compound & system & method & remark & result \\
\hline
interstitial O in amorphous In-Zn oxide (In:Zn = 1:2) & at a site where it rests at charge 0 as a peroxide ion, with O bonded to Zn at 2.05 Å, Zn at 2.05 Å, Zn at 2.09 Å, and O bonded to Zn at 2.04 Å, In at 2.19 Å, Fermi level at the conduction band minimum, against ½O2 & DD-PBE0 & a learned potential made the glass; not checked against measurements, and a related check on crystals missed; one site in one model & E$_{form}$, charge state 0 0.76 eV; E$_{form}$, charge state -2 -1.08 eV \\
an O vacancy near the interface of amorphous Al2O3 on amorphous InGa3Zn2O8 & 0.3 Å into the amorphous InGa3Zn2O8 from interface 1, at a site bonded to 1 Al + 1 Ga + 1 Zn, Fermi level at the VBM of amorphous InGa3Zn2O8, against O2 molecules & HSE06 & one site in one model; not converged with the cell's size; not checked against measurements & E$_{form}$(q = +1) 1.17 eV \\